{"compound": "amorphous HfO2 bearing 6.7 fluorine atoms per square nanometer", "system": "F atom (bonded to Si, and to Hf of the surface; one of 3 alike) of intact adsorbed SiF4, coverage 0.84 per nm²", "method": "HSE06 ΔSCF on r²SCAN+rVV10 geometries", "remark": "its lab check passed, but had no case like this; one small patch, and a learned potential made the glass; the surface is metastable, as it has a lower form; a bond of the surface opens", "E_B(F 1s) (adsorbate-free surface E_vac = 0, calibrated to one experimental line) [eV]": 691.80}